Computed values

compound & symmetry & method & V/N [Å³ per atom] \\
\hline
Gd$_{2}$NF$_{3}$ & C2/m & r2SCAN & 14.4 \\